DFT results

VAl$_{2}$La$_{3}$O$_{9}$ (C2/m) by r2SCAN+U shifted to the HSE06 gap -> computed absorption onset energy minus bandgap 1.03 eV, direct absorption onset at α = 10 μm⁻¹ 4.25 eV, α$_{direct}$ at λ = 589 nm 0.00 per μm, ideal solar cell efficiency for a 0.5 μm thick absorber with direct absorption only 0.9 %
LaSrBa$_{2}$O$_{4}$ (P2/m) by r2SCAN meta-GGA -> absorption cross section per particle volume (C$_{abs}$/V) for a small sphere immersed in water, 400 to 700 nm 5.9 μm²/μm³, absorption cross section per particle volume (C$_{abs}$/V) for a small sphere immersed in water, 700 to 1350 nm 40 μm²/μm³